When Si(OEt)4 adsorbed on β-Si3N4(0001) with 6.0 F and 6.0 NH per nm² (coverage 0.67 per nm², intact) is calculated with ωB97M-V//r2SCAN+rVV10 (remark: not checked against measurements), the E$_{ads}$ (negative for stable adsorption) is -0.91 eV.

We ran vdW-DF2 on C6H5NH2 adsorbed on bare Ta(110) (coverage 0.81 per nm², intact) (remark: the same calculation in r2SCAN+rVV10 missed its lab check) and found that its E$_{ads}$ (negative for stable adsorption) is -1.11 eV.

We ran r2SCAN with semicore states on an In atom (bonded to 6 O at 2.04 to 2.41 Å) in In$_{2}$O$_{3}$ in the amorphous state (defect-free, quenched sample 1) (remark: such values missed their lab check, which had only other elements; a learned potential made the glass) and found that its ¹¹⁵In quadrupolar coupling constant C_Q is -290 MHz.

When an O atom (bonded to 2 Ga and 1 Zn; 2.99 Å from the defect) at an O vacancy holding two H (charge 0; as two H on metals; the missing O was bonded to 1 In, 1 Ga and 1 Zn; nearest metals Zn at 2.1 Å, In at 2.1 Å, Zn at 2.7 Å, Ga at 3.0 Å and Ga at 3.1 Å) in amorphous phase of InGaZnO$_{4}$ (3 K/ps quench) is calculated with LAK on r2SCAN geometries (remark: such values missed their lab check; a learned potential made the glass), the oxygen-17 quadrupolar coupling C_Q is -4.83 MHz.

We ran LAK on r2SCAN geometries on an O vacancy (charge +1; the missing O was bonded to 1 In, 1 Ga and 1 Zn; nearest metals In at 2.3 Å, Zn at 2.3 Å, Ga at 2.6 Å, Zn at 3.2 Å and Ga at 3.6 Å) in amorphous phase of In-Ga-Zn-O with 1:3:2 cation stoichiometry (remark: not checked against measurements; a learned potential made the glass; it may ionize in a larger cell; this form is never the stable one in HSE06) and found that its overall ESR hyperfine broadening from In, Ga and H nuclei (standard deviation σ) is 225.5 mT, its standard deviation of the full EPR spectrum due to In, Ga and H hyperfine splittings excluding the largest-contributing nucleus is 16.0 mT and its spin PR (fraction of the ~170-atom supercell) is 0.053.

When aniline adsorbed on bare Ru(10-10) (0.92 nm² cell, gas at 10 Pa) is calculated with transition-state theory on r2SCAN+rVV10 (remark: r2SCAN+rVV10's magnetism here may be an artefact), the lg θ$_{eq}$ for molecular adsorption at 250 °C, with no reactions considered is 0.0.

We ran RPBE on r2SCAN geometries on Cu impurity in dimolybdenum carbide [Pbcn, orthorhombic] (rich limits set by the pure elements or spontaneous vacancies, ignoring other compounds) (remark: the same calculation in r2SCAN missed its lab check) and found that its Q (V_Mo mechanism, equilibrium, Mo-rich, from the most stable site) is 4.93 eV and its activation energy for Mo-vacancy-mediated diffusion at equilibrium under C-rich conditions, referenced to the most stable site is 4.65 eV.

We ran r2SCAN + Boltzmann transport with a constant mean free path on Lu$_{3}$TlC (lutetium thallium carbide) [Pm-3m, cubic] (r2SCAN structure) (remark: not checked against measurements; its Fermi surface is small, so slight doping could change this greatly) and found that its transverse orbital magnetoresistance ratio averaged over three axes for field times mean free path of 100 T nm is 7.6 %, its transverse orbital magnetoresistance ratio averaged over three axes for field times mean free path of 1000 T nm is 230 %, its orbital magnetoresistance with field parallel to current (average of three axes, B times mean free path = 100 T nm) is 2.2 % and its orbital magnetoresistance with field parallel to current (average of three axes, B times mean free path = 1000 T nm) is 17 %.

We ran DFT (r2SCAN) on O-vacancy defect near the interface between Si$_{4}$O$_{5}$N$_{2}$ and Si(001) (3.4 Å into the amorphous Si4O5N2 from interface 2, at a site bonded to 2 Si, Fermi level at the VBM of Si, against O2 molecules) (remark: one site in one model; not checked against measurements) and found that its ΔE$_{f}$, charge state +2 is 7.82 eV, its ΔE$_{f}$, charge state +1 is 7.50 eV and its ΔE$_{f}$, charge state 0 is 6.05 eV.

When O$_{\mathrm{i}}$ in baddeleyite-type hafnium oxide (charge -1, spin 1/2, about C1 symmetry, nucleus: Hf with 8 O at 2.05 to 2.37 Å, 2.35 Å from the atom with the most spin) is calculated with PBEsol on HSE06 geometries (remark: this charge is never the stable one; the isotropic part lacks core polarization), the ¹⁷⁷Hf isotropic hyperfine parameter a$_{iso}$ is -7.90 MHz and the dipolar ¹⁷⁷Hf hyperfine coupling constant T (A∥ = a$_{iso}$ + 2T) is 0.20 MHz.

When an adatom of Al on free-standing monolayer PdSe2 (pentagonal) is calculated with hybrid DFT (HSE06) (remark: such sites, shapes and spins missed their lab check), the net spin polarization N_↑ − N_↓ in the +1 charge state is 0.0 μ_B, the d(Al–Se) to the nearest neighbour at q = +1 is 2.24 angstrom, the q$_{Bader}$(Al), charge state +1 is 2.17 e, the net spin polarization N_↑ − N_↓ in the 0 charge state is 1 μ_B, the d(Al–Se) to the nearest neighbour at q = 0 is 2.27 angstrom and the q$_{Bader}$(Al), charge state 0 is 2.18 e.

When the gas-phase dissociative ionization e⁻ + Ir(C5Me5)(C2H4)2 → Ir(C5Me5)(C2H4) + C2H4⁺ + 2 e⁻ is calculated with B2GP-PLYP-D3(BJ)//ωB97X-D3(BJ) (remark: not checked against measurements), the thermochemical threshold at 0 K is 12.47 eV.

When solid In2(C4H10N2O2)(iPr)4 (C4H10N2O2 has SMILES CN([O-])CCN(C)[O-]) (molecular crystal, space group P-1, 2 formula units per primitive cell, hypothetical packing copied from the Ga analogue) is calculated with rev-vdW-DF2 (remark: this method missed its lab check on differences between like compounds; the real compound may be bridged, and far less volatile; this functional's sublimation energies depend on the pseudopotentials), the static energy of sublimation ΔE$_{sub}$, phonons and molecular vibrations excluded is 133.8 kJ mol⁻¹, the ΔH$_{sub}$(298 K) estimated as ΔE$_{static}$ − 2RT is 128.9 kJ mol⁻¹, the rigid-molecule static sublimation energy (in-crystal molecular geometry) is 138.1 kJ mol⁻¹ and the energy change upon gas-phase geometry optimization of a molecule extracted from the crystal is -4.3 kJ mol⁻¹.

We ran r2SCAN ΔSCF on r2SCAN+rVV10 geometries on an N atom (bonded to 2 C and Hf, and to Ti of the surface; N-C 1.46 to 1.47 Å, N-Hf 2.20 Å, N-surface Ti 2.29 Å; one of 2 alike) of intact adsorbed Hf(NMe2)4 on clean TiN(100) slab (coverage 0.86 per nm²) (remark: not checked against measurements; the hole is probably overscreened in this small cell) and found that its vacuum-referenced N 1s binding-energy shift (work function of the adsorbate-free surface added) vs. N bonded to 2 C and Hf in gas-phase tetrakis(dimethylamino)hafnium is -1.04 eV and its final-state (screening) part of the N 1s shift (relative to N bonded to 2 C and Hf in gaseous Hf(NMe2)4, after adding the adsorbate-free surface's work function) is -1.84 eV.

When an O atom (bonded to 2 Ga and 1 Zn; 3.85 Å from the defect) at an O vacancy holding one H (charge -1; as H on metal; the missing O was bonded to 2 In and 2 Zn; nearest metals In at 1.7 Å, Zn at 1.9 Å, Zn at 2.0 Å, Zn at 2.6 Å and Zn at 3.3 Å) in amorphous phase of In-Ga-Zn-O with 1:1:2 cation stoichiometry is calculated with DFT (r2SCAN) (remark: such values missed their lab check; a learned potential made the glass; it may ionize in a larger cell; metals trap two of the electrons, and in HSE06 such forms are almost never as stable as charge +1; includes a lasting rearrangement of the glass), the oxygen-17 quadrupolar coupling C_Q is -4.27 MHz and the asymmetry parameter of the nuclear quadrupole interaction is 0.52.

We ran a collision-limit estimate on CCSD(T)//PBE0-D3(BJ) on the gas-phase reaction [SnH2]2 → 2 SnH2 (remark: not checked against measurements) and found that its upper-limit estimate of log10(k$_{∞}$ / s⁻¹) at T = 200 °C is 0.4, its upper-limit estimate of log10(k$_{∞}$ / s⁻¹) at T = 300 °C is 3.3 and its upper-limit estimate of log10(k$_{∞}$ / s⁻¹) at T = 400 °C is 5.3.